Computed values

formula	space group	case	method	remark	highest Γ-point phonon frequency [1/cm]
Cu$_2$Cl$_3$	#167	-	SevenNet-l3i5 (machine-learned potential)	without LO-TO splitting	229
LuCoNiO$_4$	#160	-	PET-OMat-S (machine-learned potential)	without LO-TO splitting	648
HfZr$_5$N$_6$	#12	-	PET-OMAD-S (machine-learned potential)	without LO-TO splitting	539
Be2BiI	P3m1	-	PBE+D3(BJ)	without LO-TO splitting	509
TaMo3As4	P-6m2	-	PET-MAD-S 1.6 (machine-learned potential)	without LO-TO splitting	270
CaFe$_2$HfO$_6$	#155	-	PET-OMat-S (machine-learned potential)	without LO-TO splitting	679
K3Cl2Br	P-3m1	-	GGA-PBE	without LO-TO splitting	123
tungsten disulfide	-	two-dimensional structure	GGA-PBE	without LO-TO splitting	427
SrCdZnAs$_2$	#156	-	GGA-PBEsol	without LO-TO splitting	191
WMoN$_2$	#164	-	GGA-PBEsol	without LO-TO splitting	633
NaMgSb	#129	biaxially strained by -3.6% in the (001) plane, cell otherwise fixed	SevenNet-l3i5 (machine-learned potential)	without LO-TO splitting	237
Mg$_4$SSe$_2$Te	#156	-	GGA-PBEsol	without LO-TO splitting	366
LiCoAl$_2$	#225	-	GGA-PBE	without LO-TO splitting	480
Fe2CoNi	P-6m2	-	PET-OMat-S (machine-learned potential)	without LO-TO splitting	294
ZnAg$_3$	#221	-	GGA-PBE	without LO-TO splitting	160
zinc-blende hafnium carbide	-	uniaxial [111] strain of +1.2%	SevenNet-l3i5+D3(BJ) (machine-learned potential)	without LO-TO splitting	484